Calculated properties

With transition-state theory on HSE06-D3(BJ)//r²SCAN+rVV10 with a ωB97M-V cluster correction, we obtain for the reaction N-H* + SiHMe(OEt)2 → N-SiHMe(OEt)* + EtOH (first ligand exchange) on β-Si3N4(0001) terminated with 6.0 NH2 and 6.0 NH groups per nm² (periodic cell with a 1.50 nm² cross section) (remark: r2SCAN+rVV10 missed its lab check on barriers; a higher saddle may lie on the way) a log10 of the rate constant (s⁻¹) for reaction from the adsorbed state at 100 °C of -5.9, a log10 of the rate constant (s⁻¹) for reaction from the adsorbed state at 200 °C of -2.1, a log10 of the rate constant (s⁻¹) for reaction from the adsorbed state at 300 °C of 0.3 and a log10 of the rate constant (s⁻¹) for reaction from the adsorbed state at 400 °C of 2.0.
Calculations on the reaction B(C2H5)3(g) → B(C2H5)2* + C2H5* (dissociative adsorption; B(C2H5)2 goes to the In adatom and C2H5 to the In rest atom) at an adatom and the nearest rest atom (bare In and bare In) on clean InN(0001) surface with indium adatoms in a (2×2) arrangement (1.30 nm² slab cell) with transition-state theory on rev-vdW-DF2//r²SCAN+rVV10 (remark: r2SCAN+rVV10 missed its lab check on barriers; its electronic state is in doubt; the path was followed in a higher electronic state; the surface has already gained unpaired spins) yield a log10 of the rate constant in s⁻¹ from the adsorbed state at 400 °C of 4.7, a log10 of the rate constant in s⁻¹ from the adsorbed state at 550 °C of 6.2 and a log10 of the rate constant in s⁻¹ from the adsorbed state at 700 °C of 7.2.
With transition-state theory on r²SCAN+rVV10, we obtain for the reaction O-SiH2(SiH3)* + O3 → O-SiH(SiH3)(OOOH)* (oxidant's insertion; following O-H* + Si3H8 → O-SiH2(SiH3)* + SiH4; the grafted Si is bonded to one O of the surface) on hydroxylated α-cristobalite SiO2(101) with 4.9 single silanols per nm² (1.63 nm² slab cell) (remark: not checked against measurements; one determinant describes ozone poorly) a log10 of the rate constant in s⁻¹ from the adsorbed state at 300 °C of 10.7 and a log10 of the rate constant in s⁻¹ from the adsorbed state at 400 °C of 10.9.
Calculations on the reaction SbH* → Sb* + H* (decomposition of an adsorbed fragment; the group's H moves to a surface Ge atom that is two bonds from its site) bridging the two atoms of one dimer (Ge and Ge) on Ge-terminated Si(001)-2×1, otherwise clean (periodic cell with a 2.36 nm² cross section) with transition-state theory on HSE06-D3(BJ)//r²SCAN+rVV10 (remark: r2SCAN+rVV10 missed its lab check on barriers; a spin crossing wasn't calculated; the path was followed in a higher electronic state) yield a log₁₀(k/s⁻¹) for barrier crossing at 400 °C of 6.8, a log₁₀(k/s⁻¹) for barrier crossing at 600 °C of 8.2, a log₁₀(k/s⁻¹) for barrier crossing at 800 °C of 9.1 and a log₁₀(k/s⁻¹) for barrier crossing at 1000 °C of 9.7.
With transition-state theory on rev-vdW-DF2//r²SCAN+rVV10, we obtain for the reaction O-H* + O-Mg(OH)* → (O)2Mg* + H2O (condensation; following O-H* + MgCp2 → O-Mg(C5H5)* + CpH and then O-Mg(C5H5)* + H2O → O-Mg(OH)* + CpH; the grafted Mg is bonded to two O and one OH of the surface) on hydroxylated m-HfO2(-111) with 2.3 terminal and 2.3 bridging OH per nm² (periodic cell with a 1.31 nm² cross section) (remark: not checked against measurements; the products lie above the transition state) a log₁₀(k/s⁻¹) for barrier crossing at 100 °C of -2.5, a log₁₀(k/s⁻¹) for barrier crossing at 200 °C of 0.9, a log₁₀(k/s⁻¹) for barrier crossing at 300 °C of 3.1 and a log₁₀(k/s⁻¹) for barrier crossing at 400 °C of 4.7.
Calculations on the reaction O-Sn(OMe)3* + H2O → O-Sn(OH)(OMe)2* + MeOH (co-reactant's ligand exchange; following O-H* + Sn(OMe)4 → O-Sn(OMe)3* + MeOH; the grafted Sn is bonded to one O and one OH of the surface) on hydroxylated rutile SnO2(110), with 4.7 terminal OH and 4.7 bridging OH per nm² (periodic cell with a 1.29 nm² cross section) with transition-state theory on HSE06-D3(BJ)//r²SCAN+rVV10 (remark: r2SCAN+rVV10 missed its lab check on barriers; a barrierless path may exist; a lower path may exist; sensitive to the slab's thickness; the products lie above the transition state; the starting surface has a lower form) yield a log10 of the rate constant (s⁻¹) for reaction from the adsorbed state at 400 °C of 10.2.
With transition-state theory on HSE06-D3(BJ)//r²SCAN+rVV10, we obtain for the reaction O-H* + SiHCl3 → O-SiHCl2* + HCl (first ligand exchange) on amorphous InGaZnO4 with 6.9 OH per nm² (1.16 nm² cell) (remark: r2SCAN+rVV10 missed its lab check on barriers; a higher saddle may lie on the way; one patch of a glass that a learned potential made; other bonds change too) a log10 of the rate constant (s⁻¹) for reaction from the adsorbed state at 100 °C of 0.7, a log10 of the rate constant (s⁻¹) for reaction from the adsorbed state at 200 °C of 3.4, a log10 of the rate constant (s⁻¹) for reaction from the adsorbed state at 300 °C of 5.2 and a log10 of the rate constant (s⁻¹) for reaction from the adsorbed state at 400 °C of 6.4.
Calculations on the reaction Te(C2H5)2(g) → TeC2H5* + C2H5* (dissociative adsorption; TeC2H5 goes to the In atom and C2H5 to the P atom) at two bonded surface atoms (bare In and bare P) on pristine (110) facet of InP (periodic cell with a 1.47 nm² cross section) with transition-state theory on HSE06-D3(BJ)//r²SCAN+rVV10 (remark: r2SCAN+rVV10 missed its lab check on barriers) yield a log10 of the rate constant (s⁻¹) for reaction from the adsorbed state at 400 °C of -1.3, a log10 of the rate constant (s⁻¹) for reaction from the adsorbed state at 550 °C of 1.5 and a log10 of the rate constant (s⁻¹) for reaction from the adsorbed state at 700 °C of 3.5.
With transition-state theory on HSE06-D3(BJ)//r²SCAN+rVV10, we obtain for the etch step (*Ge)2(*GeF)GeF + H2O(g) + H2O(g) → (*Ge)2(*GeF)Ge(OH) + HF(g) + H2O(g) (H2O replacing F, with a second H2O as the proton's relay) on F-terminated Ge(100)-(2×1) (one F per dimer atom) (periodic slab with a lateral area of 1.28 nm²) (remark: r2SCAN+rVV10 missed its lab check on barriers; the products lie above the transition state) a log10 of the rate constant in s⁻¹ for reaction from the adsorbed state at 25 °C of 6.7, a log10 of the rate constant in s⁻¹ for reaction from the adsorbed state at 250 °C of 8.9 and a log10 of the rate constant in s⁻¹ for reaction from the adsorbed state at 600 °C of 9.9.
Calculations on the ligand transfer F* + AlH(CH3)2 → H* + AlF(CH3)2, which hands H to a top Al atom (originally bonded to 5 F) on AlF3 in amorphous form (lateral cell area of 1.39 nm²) with transition-state theory on ωB97M-V//r²SCAN+rVV10 (remark: r2SCAN+rVV10 missed its lab check on barriers; a higher saddle may lie on the way; one site of one small amorphous model; the barrier may be largely the molecule's release from another site; the products lie above the transition state) yield a log10 of the rate constant (s⁻¹) from the adsorbed state at 150 °C of 3.0, a log10 of the rate constant (s⁻¹) from the adsorbed state at 250 °C of 4.9 and a log10 of the rate constant (s⁻¹) from the adsorbed state at 350 °C of 6.2.
With transition-state theory on ωB97M-V//r²SCAN+rVV10, we obtain for the reaction SiH3(NiPr2) → SiH3* + NiPr2* (dissociative adsorption) on clean AlN(10-10) (0.93 nm² slab cell) (remark: r2SCAN+rVV10 missed its lab check on barriers; a barrierless path may exist; a lower path may exist) a log10 of the rate constant in s⁻¹ from the adsorbed state at 100 °C of 4.2, a log10 of the rate constant in s⁻¹ from the adsorbed state at 200 °C of 5.9, a log10 of the rate constant in s⁻¹ from the adsorbed state at 300 °C of 7.1 and a log10 of the rate constant in s⁻¹ from the adsorbed state at 400 °C of 7.8.
Calculations on the reaction CoCp(CO)2 → Co(C5H5)(CO)* + CO* (dissociative adsorption) on clean Pd(111) (1.05 nm² slab cell) with transition-state theory on r²SCAN+rVV10 (remark: this method missed its lab check on barriers; r2SCAN+rVV10's magnetism here may be an artefact) yield a log10 of the rate constant in s⁻¹ from the adsorbed state at 100 °C of 9.4, a log10 of the rate constant in s⁻¹ from the adsorbed state at 200 °C of 10.1, a log10 of the rate constant in s⁻¹ from the adsorbed state at 300 °C of 10.6 and a log10 of the rate constant in s⁻¹ from the adsorbed state at 400 °C of 11.0.
Calculations on the reaction O-Sn(OMe)3* + H2O → O-Sn(OH)(OMe)2* + MeOH (co-reactant's ligand exchange; following O-H* + Sn(OMe)4 → O-Sn(OMe)3* + MeOH; the grafted Sn is bonded to one O and one OH of the surface) on OH-covered wurtzite ZnO(0001) with 5.6 bridging OH groups per nm² (1.08 nm² slab cell) with transition-state theory on ωB97M-V//r²SCAN+rVV10 (remark: r2SCAN+rVV10 missed its lab check on barriers; a higher saddle may lie on the way; the barrier may be largely the molecule's release from another site; the polar slab has an unscreened field; the products lie above the transition state) yield a log10 of the rate constant in s⁻¹ from the adsorbed state at 400 °C of 7.6.
With transition-state theory on HSE06-D3(BJ)//r²SCAN+rVV10, we obtain for the ligand transfer F* + Hhfac → hfac* + HF, which hands hfac to the added Ga atom (originally bonded to 6 F) on GaF3(01-12) plus one GaF3 unit (lateral cell area of 2.01 nm²) (remark: r2SCAN+rVV10 missed its lab check on barriers; a bond has opened before the start, over an unknown barrier; a lower path may exist; a surface atom is also pulled from its site; the barrier may be largely the molecule's release from another site) a log10 of the rate constant (s⁻¹) from the adsorbed state at 150 °C of 7.2, a log10 of the rate constant (s⁻¹) from the adsorbed state at 250 °C of 8.5 and a log10 of the rate constant (s⁻¹) from the adsorbed state at 350 °C of 9.4.
Calculations on the reaction CH3* + H* → CH4(g) (recombinative desorption) at two bonded surface atoms (Ga-CH3 and As-H) on otherwise clean GaAs(110) under +3.0% in-plane strain (1.44 nm² slab cell) with transition-state theory on rev-vdW-DF2//r²SCAN+rVV10 (remark: r2SCAN+rVV10 missed its lab check on barriers; a higher saddle may lie on the way) yield a log10 of the rate constant in s⁻¹ at 400 °C of 2.1, a log10 of the rate constant in s⁻¹ at 550 °C of 4.1 and a log10 of the rate constant in s⁻¹ at 700 °C of 5.5.
With transition-state theory on RPBE//r²SCAN+rVV10, we obtain for the reaction O-H* + AlMe3 → O-AlMe2* + CH4 (first ligand exchange) on OH-covered bixbyite Y2O3(111), bridging OH site density 3.1 per nm² (1.94 nm² slab cell) (remark: r2SCAN+rVV10 missed its lab check on barriers; a lower path may exist) a log10 of the rate constant in s⁻¹ from the adsorbed state at 100 °C of -1.4, a log10 of the rate constant in s⁻¹ from the adsorbed state at 200 °C of 1.6, a log10 of the rate constant in s⁻¹ from the adsorbed state at 300 °C of 3.5 and a log10 of the rate constant in s⁻¹ from the adsorbed state at 400 °C of 4.9.
With transition-state theory on r²SCAN+rVV10, we obtain for the reaction Bi (adatom) + Si (top layer) → Bi (top layer) + Si (adatom) (an adatom's exchange into the top layer) on clean silicon (001) 2×1 surface under an equibiaxial in-plane strain of −3.0% (2.22 nm² slab cell) (remark: not checked against measurements) a log10 of the rate constant in s⁻¹ at 400 °C of 3.3, a log10 of the rate constant in s⁻¹ at 600 °C of 5.6, a log10 of the rate constant in s⁻¹ at 800 °C of 7.0 and a log10 of the rate constant in s⁻¹ at 1000 °C of 8.0.
With transition-state theory on rev-vdW-DF2//r²SCAN+rVV10, we obtain for the reaction Bi (adatom) + P (top layer) → Bi (top layer) + P (adatom) (an adatom's exchange into the top layer) on unpassivated clean InP(110) surface (1.47 nm² slab cell) (remark: not checked against measurements) a log10 of the rate constant in s⁻¹ at 400 °C of 5.3, a log10 of the rate constant in s⁻¹ at 550 °C of 6.7 and a log10 of the rate constant in s⁻¹ at 700 °C of 7.6.
Calculations on the reaction In(CH3)3(g) → In(CH3)2* + CH3* (dissociative adsorption) at two neighbouring rebonded atoms at a step's foot (bare Si and bare Si) on otherwise H-covered Si(001)-2×1 with rebonded SB steps (4.73 nm² cell) with transition-state theory on r²SCAN+rVV10 (remark: this method missed its lab check on barriers; a barrierless path may exist; a lower path may exist) yield a log10 of the rate constant in s⁻¹ from the adsorbed state at 1000 °C of 11.3.
With transition-state theory on rev-vdW-DF2//r²SCAN+rVV10, we obtain for the reaction GaCl2* → GaCl* + Cl* (decomposition of an adsorbed fragment; the group's Cl moves to a surface N atom that is two bonds from its site, and its Ga atom bonds to a surface Ga atom that is three or more bonds from its site) at two bonded surface atoms (Ga-H and N-GaCl2) on otherwise clean GaN(10-10) surface (1.32 nm² slab cell) (remark: r2SCAN+rVV10 missed its lab check on barriers; a higher saddle may lie on the way; a spin crossing wasn't calculated; the surface rearranged as it relaxed) a log10 of the rate constant in s⁻¹ at 700 °C of 1.0, a log10 of the rate constant in s⁻¹ at 900 °C of 3.1 and a log10 of the rate constant in s⁻¹ at 1100 °C of 4.6.
Calculations on the reaction O-H* + SiH(NMe2)3 → O-SiH(NMe2)2* + HNMe2 (first ligand exchange) on hydroxylated α-Al2O3 ((0001)) with surface densities of 5.1 terminal and 5.1 bridging OH per nm² (1.37 nm² slab cell) with transition-state theory on r²SCAN+rVV10 (remark: this method missed its lab check on barriers; a lower path may exist) yield a log10 of the rate constant in s⁻¹ from the adsorbed state at 100 °C of -0.2, a log10 of the rate constant in s⁻¹ from the adsorbed state at 200 °C of 2.5, a log10 of the rate constant in s⁻¹ from the adsorbed state at 300 °C of 4.2 and a log10 of the rate constant in s⁻¹ from the adsorbed state at 400 °C of 5.5.
With transition-state theory on RPBE//r²SCAN+rVV10, we obtain for the reaction O-H* + O-AlEt2* → (O)2AlEt* + C2H6 (later ligand exchange; following O-H* + AlEt3 → O-AlEt2* + C2H6; the grafted Al is bonded to one O and one OH of the surface) on amorphous Ta2O5 with an areal OH density of 4.7 groups/nm² (1.27 nm² slab cell) (remark: r2SCAN+rVV10 missed its lab check on barriers; one patch of a glass that a learned potential made) a log10 of the rate constant in s⁻¹ at 100 °C of 0.5, a log10 of the rate constant in s⁻¹ at 200 °C of 3.1, a log10 of the rate constant in s⁻¹ at 300 °C of 4.7 and a log10 of the rate constant in s⁻¹ at 400 °C of 5.9.
With transition-state theory on rev-vdW-DF2//r²SCAN+rVV10, we obtain for the reaction Ti(NMe2)4 → Ti(NMe2)3* + NMe2* (dissociative adsorption) on clean Ta(110) (1.23 nm² slab cell) (remark: r2SCAN+rVV10 missed its lab check on barriers; its electronic state is in doubt) a log10 of the rate constant in s⁻¹ from the adsorbed state at 100 °C of 6.6, a log10 of the rate constant in s⁻¹ from the adsorbed state at 200 °C of 7.9, a log10 of the rate constant in s⁻¹ from the adsorbed state at 300 °C of 8.7 and a log10 of the rate constant in s⁻¹ from the adsorbed state at 400 °C of 9.2.
Calculations on the reaction B(CH3)3(g) → B(CH3)2* + CH3* (dissociative adsorption) at two neighbouring top atoms (bare C and bare C) on (111) surface of diamond covered with hydrogen except at the reaction site (0.88 nm² slab cell) with transition-state theory on ωB97M-V//r²SCAN+rVV10 (remark: r2SCAN+rVV10 missed its lab check on barriers; a spin crossing wasn't calculated) yield a log10 of the rate constant in s⁻¹ from the adsorbed state at 700 °C of 12.1 and a log10 of the rate constant in s⁻¹ from the adsorbed state at 900 °C of 12.4.
Calculations on the reaction O-H* + GaMe3 → O-GaMe2* + CH4 (first ligand exchange) on anatase TiO2(001) ALD starting surface with 4.7 terminal hydroxyls (OH) per nm² (1.28 nm² slab cell) with transition-state theory on HSE06-D3(BJ)//r²SCAN+rVV10 (remark: r2SCAN+rVV10 missed its lab check on barriers) yield a log10 of the rate constant in s⁻¹ from the adsorbed state at 400 °C of 8.8.